{"compound": "OsAl", "space_group": "Pm-3m", "system": "free-standing (111) nanofilm (thickness 1.12 nm), 13 atomic layers, both faces Al-terminated", "method": "PBEsol on rescaled r²SCAN geometries", "remark": "this method missed its lab check on elements' work functions", "work function [eV]": 4.80}
{"compound": "Cl-covered Rh(111) at a coverage of 1.3 Cl atoms/nm², starting from the clean surface", "system": "0.75 nm² cell", "method": "r²SCAN+rVV10", "remark": "its electronic state is in doubt; r2SCAN+rVV10's magnetism here may be an artefact; this method missed its lab check on level shifts", "work function Φ [eV]": 5.21, "ΔΦ relative to the unmodified surface [eV]": -0.03}